{"compound": "hydrolysis of the Si–Ge bond in the SiGe cluster model SiH(GeH3)(OH)-GeH3 by H2O in aqueous solution", "system": "extra explicit H2O: 3, medium: pure water, mechanism: direct with no adduct", "method": "ωB97M-V/C-PCM//B3LYP-D4", "remark": "this method missed its lab check; the change with temperature is unreliable; ωB97M-V's barriers for Ge and SiGe are far above those from measured etch rates", "log10 of the reaction rate per bond in 1/s from the Eyring equation for pure water at 80 °C": -2.0, "log10 of the reaction rate per bond in 1/s from the Eyring equation for pure water at 160 °C": -0.8}
{"compound": "amorphous indium zinc oxide with an atomic In:Zn ratio of 1:1", "system": "Zn atom (neighbours O at 1.91, 1.97, 2.07 and 2.08 Å; nearest metal Zn at 2.89 Å; 2.45 Å from the defect) at interstitial H (charge +1; as a hydroxyl; nearest metals Zn at 2.5 Å, Zn at 2.6 Å, Zn at 2.6 Å, Zn at 2.7 Å and Zn at 2.7 Å)", "method": "r2SCAN ΔSCF", "remark": "not checked against measurements; a learned potential made the glass; the structure isn't a minimum in HSE06; includes a lasting rearrangement of the glass; without the cell's charged background, about 0.2 eV higher per unit of positive charge", "Zn 2p core-level shift (CLS) from the mean Zn binding energy in the pristine film [eV]": 0.21}
{"compound": "glassy Ga2O3", "system": "reaction Ga-O + H2O → Ga-OH + H-O of one molecule with one Ga-O bond, at a typical 1.84 Å bond making Ga–O–Ga angles of 114° and 114°, target Ga bonded to 4 O, leaving O to 3 Ga", "method": "r2SCAN+rVV10", "remark": "a learned potential made the glass; other bonds change too; the attacked bond doesn't fully break", "ΔZPE‡ relative to the separated gas molecule and glass host [eV]": 0.02, "zero-point energy correction to the reaction energy (relative to the free gas and the empty glass) [eV]": 0.15}
{"compound": "amorphous indium gallium oxide with an atomic In:Ga ratio of 1:5", "system": "O atom (bonded to 4 Ga; 3.03 Å from the defect) at interstitial H (charge +1; as a hydroxyl; nearest metals Ga at 2.3 Å, Ga at 2.6 Å, Ga at 2.6 Å, Ga at 2.7 Å and Ga at 2.9 Å)", "method": "DFT-r2SCAN", "remark": "not checked against measurements; a learned potential made the glass; without the cell's charged background, about 0.2 eV higher per unit of positive charge; with the core hole its sign may differ", "ΔEB(O 1s, initial state) with respect to the pristine-film O average [eV]": 0.34, "initial-state chemical shift of the O 1s XPS binding energy from the same atom's defect-free value [eV]": 0.10}
{"compound": "cleavage of the WF3Cl2–Cl bond in gas-phase WF3Cl3", "method": "PBE0-D3(BJ)//ωB97X-D3(BJ)", "remark": "not checked against measurements", "bond dissociation energy at 0 K [eV]": 2.68}
{"compound": "B2H6/fluorinated m-ZrO2(-111) (18.0 F nm⁻²)", "system": "molecularly adsorbed at 0.75 per nm²", "method": "r2SCAN+rVV10", "remark": "the surface is metastable, as it has a lower form", "net Bader charge of the adsorbate [e]": 0.06, "adsorption-induced vacuum level shift [eV]": -0.29}
{"compound": "CHCHCHCHC(ads) → CHCHCHC(ads) + CH(ads) on mixed-terminated (Al/Rh) RhAl(110)", "method": "r2SCAN+rVV10//rev-vdW-DF2", "remark": "not checked against measurements", "reaction energy at infinite separation of the adsorbed species [eV]": 0.62}
{"compound": "Mo_5 adsorbed on the (2×2) O(hcp)/Ru(0001) surface at 0.25 ML O coverage", "system": "adsorbed without reacting with the surface", "method": "r2SCAN+rVV10", "remark": "this method missed its lab check; a larger cell may hold a lower, longer shape; rests on an intact structure that is metastable against reacting with the surface; the slab's magnetism may be an artefact; the flat form may be barely stable, or a saddle", "energy of the heaped or upright form less the flat-lying form [eV]": -1.13}
{"compound": "H-transfer step from adsorbed CH3CH2CHC to the Co(0001) surface, CH3CH2CHC* → CH3CHCHC* + H*", "method": "optB88-vdW//rev-vdW-DF2", "remark": "not checked against measurements", "reaction energy at infinite separation of the adsorbed species [eV]": 0.12}
{"compound": "reaction MoCp2Cl* + Al(CH3)3Cl* → Mo(CH3)Cp2Cl* + Al(CH3)2Cl* on Mo(110)", "method": "harmonic transition-state theory on optB88-vdW//rev-vdW-DF2", "remark": "the same calculation in rev-vdW-DF2 missed its lab check on barriers; close to its periodic image, so may depend on the cell's size; the barrier may be far too high, as the path may not begin at the reactant's lowest pose; only an estimate, as no saddle converged", "log10(k_rev/s⁻¹) at 300 °C, per site at unit coverages": -12.9}
{"compound": "gas-phase dissociative ionization e⁻ + [InH3]2 → InH3⁺ (as loosely held pieces) + InH3 + 2 e⁻", "method": "CCSD(T)//ωB97X-D3(BJ)", "remark": "not checked against measurements", "Eth (thermochemical, 0 K) [eV]": 10.57}
{"compound": "amorphous gallium zinc oxide with an atomic Ga:Zn ratio of 1:5", "system": "Zn atom (bonded to 4 O at 1.91 to 2.05 Å) (the higher in coupling of 2 such), quenched, defect-free, sample ID 2", "method": "DFT-r2SCAN", "remark": "such values missed their lab check; a learned potential made the glass", "QCC C_Q for Zn-67 [MHz]": 17.2, "quadrupole asymmetry parameter η": 0.19}
{"compound": "NiAl", "space_group": "Pm-3m", "system": "Cu migration by the vacancy mechanism, on Ni's site, paired with a vacancy of Ni", "method": "DFT-r2SCAN", "remark": "not checked against measurements; an upper bound; activation energies built on it missed their lab check", "migration barrier in all three dimensions [eV]": 2.85, "highest saddle-point energy for solute jumps, relative to the most stable solute–vacancy pair [eV]": 1.99}
{"compound": "SiH2(NHtBu)2 adsorbed on Si(100)-(2×1), with one Cl on each dimer atom", "system": "coverage 0.42 per nm², intact", "method": "r2SCAN+rVV10", "d_min(H_ads···Cl_surf), nonbonded [Å]": 2.64}
{"compound": "the aqueous equilibrium [LaF5]²⁻ + H2O ⇌ [LaF5(OH)]³⁻ + H⁺", "method": "LC-ωPBE-D3(BJ)/SMD//B3LYP-D4 with no outer waters and a literature proton hydration energy", "remark": "the same calculation in ωB97M-V/SMD missed its lab check; the method's mean absolute error on like measurements is 4.1 log units", "−log₁₀ Ka (T = 25 °C)": 23.0}
{"compound": "gas-phase dissociative ionization e⁻ + HNEt2 → CH3CHNHCH2CH3⁺ + H + 2 e⁻", "system": "parent molecule: diethylamine", "method": "CCSD(T)//ωB97X-D3(BJ)", "Eth (thermochemical, 0 K) [eV]": 9.08}
{"compound": "a free-standing (110) film of 5 cation layers cut from polar orthorhombic (Pmn21) HfO2", "system": "indexed on a 3.4 × 5.1 × 3.8 Å cell, at +1.5% biaxial strain, bare", "method": "LDA on r2SCAN+rVV10 geometries", "remark": "not checked against measurements", "surface energy γ (mean of both faces, relative to the equally strained crystal) [J m⁻²]": 1.65, "relative energy (unstrained monoclinic P21/c bulk taken as zero) [meV per cation]": 628.0, "E_bulk(parent crystal, same strain) − E_bulk(monoclinic P21/c, unstrained) [meV per cation]": 133.4, "absolute difference in E_vac between the top and bottom surfaces [eV]": 0.01}
{"compound": "the gas-phase ion-pair formation e⁻ + FeOF2 → FeF2⁺ + O⁻ + e⁻", "method": "ωB97M-V//ωB97X-D3(BJ)", "remark": "not checked against measurements; unsure, as CCSD(T) disagrees; the double hybrid and the other functionals disagree", "Eth (thermochemical, 0 K) [eV]": 11.35}
{"compound": "VCoB3", "space_group": "Cmcm", "system": "r2SCAN structure, axes c < a < b", "method": "DFT-r2SCAN", "G/A (ballistic) across (111) [×10¹⁵ S/m²]": 0.614}
{"compound": "hexafluoroacetylacetone (enol) adsorbed on α-cristobalite SiO2(101) with 4.9 Si-CH3 per nm²", "system": "coverage 0.61 per nm², intact", "method": "ωB97M-V//r2SCAN+rVV10", "remark": "not checked against measurements", "adsorption energy (negative if bound) [eV]": -0.51}
{"compound": "clean RuAl(110) surface", "system": "surface Ru atom (bonded to 6 Al and 4 Ru, and to Cl of the adsorbate; level with the adsorbate-free surface's top heavy atom; one of 3 alike) beside reacted SnCl4 (split into Cl2Sn (on Ru) and 2 × Cl (on Al and Ru)), coverage = 1.00/nm2", "method": "RPBE ΔSCF on r2SCAN+rVV10 geometries", "remark": "its lab check passed, but had no case like this; its calibration, in a metal, may not carry over; other products may be lower", "Ru 3d5/2 core-level binding energy relative to EF (calibrated against one experimental peak) [eV]": 278.68}
{"compound": "the gas-phase dissociative electron attachment e⁻ + WOCl4(C2H4) → WCl4(C2H4)⁻ + O", "method": "ωB97M-V//ωB97X-D3(BJ)", "remark": "not checked against measurements", "Eth (thermochemical, 0 K) [eV]": 2.32}
{"compound": "Cu surface vacancy at the fcc Cu (311) surface", "system": "unreconstructed surface", "method": "DFT-PBEsol", "remark": "the same calculation in r2SCAN missed its lab check on pure metals' adatoms", "migration energy along [0-11] [eV]": 0.59, "defect formation energy plus migration barrier in the [0-11] direction [eV]": 0.90, "Em (⊥ [0-11]) [eV]": 0.94, "E_act for diffusion across [0-11] (formation energy + hopping barrier) [eV]": 1.25}
{"compound": "HfCp(NMe2)3 adsorbed on chlorinated rutile TiO2(110), with 2.6 terminal Cl and 2.6 bridging Cl per nm²", "system": "coverage 0.87 per nm², intact", "method": "RPBE-D3//r2SCAN+rVV10", "remark": "not checked against measurements; the gap nearly closes, so it's sensitive to the cell and method; depends on the slab's thickness", "adsorption energy (negative if bound) [eV]": -1.28}